Computed values

Calculations on the HfPd₃ (0001) surface [R3̄m, No. 166] (18.3 Å film) with HSE06 yield a calculated band gap of 0.0 eV.

Calculations on BaMg5Pt2 [Immm] with HSE06 yield a calculated band gap of 0.0 eV.

With PBEsol, we obtain for Ta2W2Ir [I4/mmm] (remark: doubtful: it relaxed to a cell whose proportions differ from the given one's by over 8%) a calculated band gap of 0.0 eV.

With LDA, we obtain for the Sc₅AsSe₅ (100) surface [C2/m, No. 12] (11.4 Å film) a calculated band gap of 0.0 eV.

With HISS, we obtain for the Cu₂SnP₂ (101̄1) surface [P3̄m1, No. 164] (8.8 Å film) a calculated band gap of 0.0 eV.

With r2SCAN+rVV10, we obtain for the RuIr₂NiAl₄ (110) surface [P4mm, No. 99] (10.5 Å film) a calculated band gap of 0.0 eV.

Calculations on the Ni₄Cu₃Zn (100) surface [I4/mmm, No. 139] (5.9 Å film) with r2SCAN+rVV10 yield a calculated band gap of 0.0 eV.

With r²SCAN, we obtain for Ba₂BiAs₅ [Cm, No. 8] a calculated band gap of 0.0 eV.

With HSEsol, we obtain for the Ta₂Ni₃ (100) surface [P4/nmm, No. 129] (4.7 Å film) a calculated band gap of 0.0 eV.

With HSE06, we obtain for the (110) surface of BeO [F-43m] (5.4 Å film) a calculated band gap of 7.2 eV. In experiments on bulk BeO (bromellite, P63mc), the band gap is 10.2 eV.

With HISS, we obtain for La₂AgCu [P4/mmm, No. 123] a calculated band gap of 0.0 eV.

With BEEF-vdW, we obtain for the KZnP (112̄0) surface [P6₃/mmc, No. 194] (8.1 Å film) a calculated band gap of 1.2 eV.

Calculations on the HfSnGe₂O₈ (100) surface [Cmmm, No. 65] (9.7 Å film) with HISS+SOC yield a calculated band gap of 3.3 eV.

Calculations on ScGa₂InO₆ [C2/c, No. 15] with B1WC yield a calculated band gap of 3.8 eV.

With LDA, we obtain for the Mg₂NiAg (110) surface [Fm3̄m, No. 225] (6.7 Å film) a calculated band gap of 0.0 eV.

With r²SCAN, we obtain for the BaAuIn₃ (100) surface [I4mm, No. 107] (4.7 Å film) a calculated band gap of 0.0 eV.